First-principles data

diamond cubic Si in Fd-3m, Pt on Si's site, net spin 0 μB at charge +2 and 1 μB at charge +1 by HSE06 (remark: from an extrapolated curve; such barriers missed their lab check, and real ones can be far lower) -> classical capture barrier from the configuration-coordinate curves (electron capture at charge +2) 1.81 eV